When Th2PON (Amm2) is calculated with r2SCAN, the net magnetization is 0.00 μB per atom.

We ran r2SCAN on YThScGa6 (P-6m2) and found that its net magnetization is 0.00 μB per atom.

When Ba2CaHg (P4/mmm) is calculated with r2SCAN, the net magnetization is 0.00 μB per atom.

We ran r2SCAN on NaCa4Ta3S12 (I-42d) and found that its net magnetization is 0.00 μB per atom.

We ran r2SCAN on K6Si2O7 (P21/c) and found that its net magnetization is 0.00 μB per atom.

When YBiBr6 (R3) is calculated with r²SCAN+rVV10, the net magnetization is 0.00 μB per atom.

We ran r2SCAN on LiZn4As3 (Ibca) and found that its net magnetization is 0.00 μB per atom.

When HfSeS (F-43m) is calculated with r2SCAN, the net magnetization is 0.00 μB per atom.

We ran r2SCAN on SrSi2 (P6/mmm) and found that its net magnetization is 0.00 μB per atom.

We ran r2SCAN on HfH (P-3m1) and found that its net magnetization is 0.00 μB per atom.

We ran r²SCAN+rVV10 on PbSn4SiO4(PO4)2 (Iba2) and found that its net magnetization is 0.00 μB per atom.

When SbOF (R3) is calculated with r²SCAN+D4, the net magnetization is 0.00 μB per atom.

We ran r²SCAN+rVV10 on CsKSn2F6 (R3) and found that its net magnetization is 0.00 μB per atom.

When jeppeite (K2Ti6O13) (C2/m) is calculated with HSE06, the net magnetization is 0.00 μB per atom.

When NaSr2N (P-3m1) is calculated with r2SCAN, the net magnetization is 0.00 μB per atom.

We ran r²SCAN+rVV10 on Si5H4 (Imma) and found that its net magnetization is 0.00 μB per atom.

We ran optB88-vdW on Hg2SCN (C2/m) and found that its net magnetization is 0.00 μB per atom.

We ran r2SCAN on KAl(CN2)2 (I-42d) and found that its net magnetization is 0.00 μB per atom.

When Mg2AuIn (F-43m) is calculated with r2SCAN, the net magnetization is 0.00 μB per atom.

We ran r2SCAN on Li2CuPb (F-43m) and found that its net magnetization is 0.00 μB per atom.

We ran r²SCAN+rVV10 on BaPb4Se5 (I4/m) and found that its net magnetization is 0.00 μB per atom.

When Ca2SnCl6 (P-31m) is calculated with r²SCAN+rVV10, the net magnetization is 0.00 μB per atom.

When GeP2 (I-42m) is calculated with r²SCAN+rVV10, the net magnetization is 0.00 μB per atom.

When RbKPdP2 (Cmcm) is calculated with r²SCAN+rVV10, the net magnetization is 0.00 μB per atom.